Computed values

bare TiN(100), bis(acetylacetonato)dicarbonylruthenium adsorbed on a full inhibitor layer of butanethiol (bound by BuSH → C4H9S* + ½ H2; 5.6 per nm²), 1.78 nm² cell / rev-vdW-DF2//r²SCAN+rVV10 (remark: not checked against measurements; the reference layer relaxed to a lower form) / non-dissociative adsorption energy (negative if bound): -0.40 eV
OH-terminated amorphous HfO₂ (6.7 OH nm⁻²), tris(cyclopentadienyl)lanthanum adsorbed on a full inhibitor layer of aniline (bound by aniline + OH* → C6H6N* + H2O; 4.2 per nm²), less one molecule per cell,, 1.19 nm² supercell / rev-vdW-DF2//r²SCAN+rVV10 (remark: not checked against measurements; one patch of a glass that a learned potential made) / non-dissociative adsorption energy (negative if bound): -0.94 eV